Simulation summary

FeSbS₃ [Pm] by r2SCAN+rVV10 → cell volume per atom 21.6 Å³/atom
MgAl2P2 [R-3m] by r2SCAN → cell volume per atom 19.5 Å³/atom
Hg₃SnF₆ [C2/m] by an optimally tuned hybrid (PBE-based) → tuned fraction of short-range exact exchange 45.8 %, mean-square spread of the Wannier orbital chosen for optimal tuning 3.24 Å²
LiNi2Al [Fm-3m] by PBE → cell volume per atom 11.5 Å³/atom
BaCaSi₂O₆ [P4/mmm] by r2SCAN → cell volume per atom 10.0 Å³/atom
Lu₂H₂TeSe [P3m1] by vdW-DF-cx → total magnetic moment per atom 0.00 μB/atom
RbMgRhI₆ [Imma] by HSE06 → calculated min. direct gap 1.30 eV
Rh₃Pt₂In₆ [P4/mmm] by PBE → ρ 11.20 g/cm3, cohesive energy E_c 4.21 eV atom⁻¹, electronic density of states at the Fermi level N(E_F) 0.58 per eV per atom